When a surface Al atom (bonded to F and 4 O, and to Cl of the adsorbate; 1.8 Å below the adsorbate-free surface's top heavy atom) beside intact adsorbed SiH2Cl2 on am-Al2O3 with a surface F concentration of 7.2 at./nm² (surface concentration Γ = 0.90 nm⁻²) is calculated with r²SCAN ΔSCF on r²SCAN+rVV10 geometries (remark: its lab check passed, but had no case like this; one small patch, and a learned potential made the glass; the surface is metastable, as it has a lower form), the Al 2p3/2 binding energy shift relative to the substrate peak is 0.74 eV, the initial-state Al 2p3/2 chemical shift referenced to the substrate signal is 0.70 eV and the Al 2p3/2 final-state shift vs. the substrate line is 0.04 eV.

When a surface Al atom (bonded to 6 Ru and 4 Al, and to Cl of the adsorbate; 0.1 Å below the adsorbate-free surface's top heavy atom) beside intact adsorbed WCl6 on clean (110)-oriented RuAl surface (surface concentration Γ = 1.00 nm⁻²) is calculated with r²SCAN ΔSCF on r²SCAN+rVV10 geometries (remark: its lab check passed, but had no case like this; at best metastable, as a reacted form is lower), the Al 2p3/2 binding energy shift relative to the substrate peak is 0.56 eV, the initial-state Al 2p3/2 chemical shift referenced to the substrate signal is 0.74 eV and the Al 2p3/2 final-state shift vs. the substrate line is -0.18 eV.